Computed values

r2SCAN meta-GGA run on arsenopyrite-type RuSbTe (P21/c) finished: modulus of rigidity = 78 GPa, E-modulus = 191 GPa